Simulation summary

| crystal | symmetry | method | volume [Å³/atom] |
|---|---|---|---|
| ordered In₀.₅Ga₀.₅Se | P3̄m1 | PBE+D3(BJ) | 26.8 |